Calculated properties

At the r²SCAN level, monoclinic BaIr2S4 (space group P21/m) (spin-paired calculation) shows a formation energy of -0.99 eV per atom.

At the r²SCAN+rVV10 level, IrZn2Sb (space group Pmn21) shows a magnetic moment of 0.00 μB per atom.

According to r²SCAN+rVV10, monoclinic BiGeS4 (space group C2/m) has a magnetic moment of 0.00 μB per atom.

At the r²SCAN+rVV10 level, triclinic GaNbWS5 (space group P-1) shows a formation energy of -0.96 eV per atom.

According to r²SCAN, tetragonal Cs3LiSr6Si16 (space group I-42d) has a magnetic moment of 0.00 μB per atom.

At the a learned potential, on a structure that the potential relaxed and DFT didn't level, monoclinic NaCuMnGeO4 (space group C2) shows a volume by a learned potential, on a structure that it relaxed and DFT didn't of 13.01 Å³ per atom, a formation energy by a learned potential, on a structure that it relaxed and DFT didn't of -1.718 eV per atom and an energy above rivals by a learned potential, on a structure that it relaxed and DFT didn't of 91 meV per atom.

According to r²SCAN+rVV10, Nb4P3N (space group P63/mmc) has a formation energy of -1.10 eV per atom.

When Fe2O3 (maghemite (γ), inverse spinel, Fd-3m) is measured, the Curie temperature is 675 °C (obtained by extrapolation). At the r²SCAN linear response, Monte Carlo level, Fe2O3 (space group C2/c) shows a Curie temperature by linear response of 937 K.